{"compound": "hydrogen-terminated silicon (100)-(2×1) with one hydrogen atom at each end of every dimer", "system": "band of the C-C stretch of CH3 bonded to C (mixed with the rock of CH3 bonded to C; the highest in wavenumber of 3 such; one mode per cell) at the reacting site after the step Si-H* + Hf(NEtMe)4 → Si-Hf(NEtMe)3* + HNEtMe, in-plane cell area of 1.2 nm²", "method": "GGA-PBEsol", "remark": "not checked against measurements; the product may have lower forms; rough, from few k-points", "I_IR per cell (in-plane, x + y) [km/mol]": 3.2}
{"compound": "amorphous Si3N4 with 4.3 F and 4.3 NH per nm²", "system": "band of the N-H stretch of hydrogen-bonded NH bonded to two Si (2 modes per cell), in-plane cell area of 1.2 nm²", "method": "GGA-PBEsol", "remark": "not checked against measurements; one small patch, and a learned potential made the glass", "infrared intensity I_⊥ (per cell, field perpendicular to the surface plane) [km/mol]": 29}